## C2H6/α-cristobalite SiO2(101) with 4.9 F nm⁻², intact molecule, surface coverage 0.61 nm^-2
r2SCAN+rVV10 results
minimum nonbonded H(ads)···Si(surf) distance: 3.12 Å
largest-magnitude change in C-H bond length on adsorption (signed): 0.001 Å
largest change in C-C bond length on adsorption: 0.001 Å